Calculated properties

Crystal & Case & Theory & Remark & Arrhenius desorption activation energy of the intact molecule at 250 °C [eV] & Base-10 logarithm of the rate constant for desorption of the intact molecule in s⁻¹ at 150 °C & Base-10 logarithm of the rate constant for desorption of the intact molecule in s⁻¹ at 250 °C & Base-10 logarithm of the rate constant for desorption of the intact molecule in s⁻¹ at 350 °C \\
\hline
amorphous SiO2 with 4.1 F per nm² & (dimethylamino)trimethylsilane adsorbed, 1.45 nm² cell & transition-state theory on HSE06-D3(BJ)//r²SCAN+rVV10 & not checked against measurements; one patch of a glass that a learned potential made; the slab has a lower form & 0.64 & 10.3 & 11.8 & 12.7 \\